[r²SCAN] orthorhombic CoZrSc2 in Cmcm, no. 63: perceptual lightness L* = 78, color coordinate a* = -2, CIELAB b* = 2, colour coordinate C* (CIELAB) = 3
[r²SCAN+rVV10] BaRh4Sb12 in Im-3: perceptual lightness L* = 79, color coordinate a* = 2, CIELAB b* = -3, colour coordinate C* (CIELAB) = 4
[r²SCAN] orthorhombic Ni4Mg3As4 in Immm, no. 71: perceptual lightness L* = 71, color coordinate a* = 0.00, CIELAB b* = 3, colour coordinate C* (CIELAB) = 3
[r²SCAN] tetragonal Ga3Gd5 in P4/ncc, no. 130: perceptual lightness L* = 75, color coordinate a* = 1, CIELAB b* = 5, colour coordinate C* (CIELAB) = 5
[r²SCAN] orthorhombic AgY2Si3 in Imm2, no. 44: perceptual lightness L* = 74, color coordinate a* = 1, CIELAB b* = -1, colour coordinate C* (CIELAB) = 1
[r²SCAN] orthorhombic Nb3ZrB4 in Pmm2, no. 25: perceptual lightness L* = 75, color coordinate a* = 2, CIELAB b* = 2, colour coordinate C* (CIELAB) = 3
[r²SCAN] tetragonal Ir2TiHfY in I-4m2, no. 119: perceptual lightness L* = 73, color coordinate a* = 6, CIELAB b* = 3, colour coordinate C* (CIELAB) = 7
[r²SCAN] Pd3Cu3Au2 in Pmmm: perceptual lightness L* = 82, color coordinate a* = 1, CIELAB b* = 6, colour coordinate C* (CIELAB) = 6
[r²SCAN] orthorhombic ZnZr2P in Amm2, no. 38: perceptual lightness L* = 72, color coordinate a* = 5, CIELAB b* = 1, colour coordinate C* (CIELAB) = 5
[r²SCAN+rVV10] monoclinic Bi2SnCa4 in C2/m, no. 12: perceptual lightness L* = 72, color coordinate a* = 3, CIELAB b* = -1, colour coordinate C* (CIELAB) = 3
[r²SCAN] cubic MnFr3H6 in Fm-3m, no. 225: perceptual lightness L* = 32, color coordinate a* = 2, CIELAB b* = -10, colour coordinate C* (CIELAB) = 10
[r²SCAN] Zr2TiAg in P4/mmm: perceptual lightness L* = 84, color coordinate a* = 1, CIELAB b* = 8, colour coordinate C* (CIELAB) = 9
[r²SCAN] tetragonal Ga2CoHf in I4mm, no. 107: perceptual lightness L* = 76, color coordinate a* = 1, CIELAB b* = -1, colour coordinate C* (CIELAB) = 1
[r²SCAN] orthorhombic YGe2 in Cmcm, no. 63: perceptual lightness L* = 75, color coordinate a* = 4, CIELAB b* = 3, colour coordinate C* (CIELAB) = 5
[r²SCAN] tetragonal In2YEu in P4/mmm, no. 123: perceptual lightness L* = 82, color coordinate a* = -4, CIELAB b* = 0.00, colour coordinate C* (CIELAB) = 4
[r²SCAN] Fe3Co in P2/m: perceptual lightness L* = 78, color coordinate a* = 0.00, CIELAB b* = 1, colour coordinate C* (CIELAB) = 1
[r²SCAN] tetragonal RuNb6Ta in I4/mmm, no. 139: perceptual lightness L* = 84, color coordinate a* = -1, CIELAB b* = 3, colour coordinate C* (CIELAB) = 4
[r²SCAN+rVV10] tetragonal ZnCaSb2 in I4/mmm, no. 139: perceptual lightness L* = 67, color coordinate a* = 1, CIELAB b* = -14, colour coordinate C* (CIELAB) = 14
[r²SCAN] SrMg3Ag2 in C2/m: perceptual lightness L* = 91, color coordinate a* = 2, CIELAB b* = 6, colour coordinate C* (CIELAB) = 6
[r²SCAN] rhombohedral Zr2HfMg in R-3m, no. 166: perceptual lightness L* = 81, color coordinate a* = -3, CIELAB b* = 1, colour coordinate C* (CIELAB) = 3
[r²SCAN] orthorhombic NiCoB2 in Amm2, no. 38: perceptual lightness L* = 79, color coordinate a* = -4, CIELAB b* = 6, colour coordinate C* (CIELAB) = 7
[r²SCAN] orthorhombic PtPdY2 in Pmn21, no. 31: perceptual lightness L* = 73, color coordinate a* = 2, CIELAB b* = 0.00, colour coordinate C* (CIELAB) = 2
[r²SCAN] tetragonal Sn4AlAg3Ca2 in P-4m2, no. 115: perceptual lightness L* = 76, color coordinate a* = -1, CIELAB b* = -7, colour coordinate C* (CIELAB) = 7
[r²SCAN] orthorhombic Zn2Ni3Si in Cmmm, no. 65: perceptual lightness L* = 74, color coordinate a* = 3, CIELAB b* = 9, colour coordinate C* (CIELAB) = 10